DFT results

PBEsol on rescaled r²SCAN geometries run on palladium (Pd) in Fm-3m, #225, Br–vacancy complex, Br in 12-fold Pd coordination (remark: not checked against measurements; run without spin, though r2SCAN would give the crystal moments; the small cell strains the interstitial, raising its energy) finished: binding energy of interstitial Br to the vacancy (positive if they attract, without zero-point energy) = 4.59 eV, binding energy of interstitial Br to the vacancy (positive if they attract, with zero-point energy from r2SCAN) = 4.62 eV
DFT (r2SCAN) run on zirconium(III) nitride (ZrN) in Fm-3m, #225, Br bound to the N vacancy, Br adjacent to 6 Zr and 12 N (remark: not checked against measurements; the small cell strains the interstitial, raising its energy) finished: binding energy of interstitial Br to the vacancy (positive if they attract, without zero-point energy) = 5.89 eV, binding energy of interstitial Br to the vacancy (positive if they attract, with zero-point energy) = 5.89 eV
r²SCAN+rVV10 on rescaled r²SCAN geometries run on Al in Fm-3m, Br trapped at a vacancy, Br next to 12 Al (remark: not checked against measurements; the small cell strains the interstitial, raising its energy) finished: binding energy of interstitial Br to the vacancy (positive if they attract, without zero-point energy) = 3.52 eV, binding energy of interstitial Br to the vacancy (positive if they attract, with zero-point energy from r2SCAN) = 3.54 eV